## symmetric [1-10] tilt grain boundary on the (112) plane of C11b MoSi2 containing Cl in place of Mo, solute concentration per unit boundary area: 1.22 nm⁻²
RPBE results
remark: not checked against measurements
E_seg at the most stable site vs. the same site type in bulk MoSi2 (negative if bound): -1.96 eV